formula; system; theory; remark; adsorption energy ΔE_ads of the unreacted species (more negative = more strongly bound) [eV]; product energy relative to the separated reactants [eV]; reaction energy from separated reactants to product at the most favorable site found [eV]
amorphous SiO2 with 1.4 free OH per nm²; "etch step (*O)2SiF2 + HCl(g) → (*O)SiClF2 + *OH (HCl breaking the Si-O back bond; once the site has reacted with 1 HF), at the Si that starts bonded to F at 1.58, F at 1.58, O at 1.59 and O at 1.61 Å, whose 1.59 Å bond breaks, 1.45 nm² cell"; RPBE//r2SCAN+rVV10; "not checked against measurements; one patch of a glass that a learned potential made; one site of one small amorphous model; the surface is metastable, as it has a lower form"; 0.22; 0.93; -0.32